Computed values

phosphorus–cesium neutral-atom pair in isolation, lowest electronic state found, head-on collision, by centre-of-mass energy
functional: scalar-relativistic CCSD(T)
remark: not checked against measurements
minimum internuclear distance at a collision energy of 1000 eV: 0.578 Å

an isolated pair of neutral La and Ta atoms, lowest electronic state found, head-on collision, by centre-of-mass energy
functional: scalar-relativistic CCSD(T)
remark: not checked against measurements
minimum internuclear distance at a collision energy of 1000 eV: 0.755 Å